r2SCAN+rVV10 predicts that the band of the C-C stretch of CH bonded to two C and Ru (mixed with the bend of CH bonded to two C and Ru; the lower in wavenumber of 2 such; 2 modes per cell) at the reacting site before the step O-Ru(EtCp)* + N2H4 → O-Ru(NHNH2)* + EtCpH (earlier: Ru(EtCp)(dmpd) binds at O-H and loses dmpd as Hdmpd; dmpd = 2,4-dimethylpentadienyl) on alpha-cristobalite SiO2 (101) surface carrying 4.9 × 10¹⁴ single silanols/cm² (cell covering 1.6 square nanometres) (remark: not checked against measurements) has a per-cell infrared absorption intensity for light polarized normal to the surface of 0.8 km/mol.